Calculated properties

In2GaAs3 [P3m1], neutral Ga-on-In antisite (site 2 of 2), 24-atom cell | PBEsol | mean outward shift of the defect site's first shell of neighbours -0.127 Å | largest shift of a host atom 0.144 Å
monoclinic BiScSb2Te6 [#8], 2D form, 3 layers | rVV10 | mean distance to the nearest neighbour 3.003 Å | height between the outermost atoms 28.19 Å | mean spacing of the layers 10.37 Å